Calculated properties

Crystal, Space group, Case, Theory, Result
ordered Sc0.5Ga0.5N, "R-3m, no. 166", -, PBEsol, E_f -1.08 eV atom⁻¹
Hf2ZrTiN4, "Pmmm, no. 47", "C at the N position (C_N) (next to 4 Hf and 2 Ti), 6.25% C", PBE, density of states within about 0.4 eV of the Fermi energy 0.328 states/eV per atom
(111) Fe3Ge surface, "Pm-3m, no. 221", 10.5 Å film, PBEsol, calculated energy band gap 0.00 eV
(110) TiCrN2 surface, "P4/mmm, no. 123", 6.2 Å film, PBE, density of states within about 0.2 eV of the Fermi energy 0.325 states/eV per atom; DOS spin polarization near E_F 24.57 %; largest single-site spin moment (m_max) 3.075 Bohr magnetons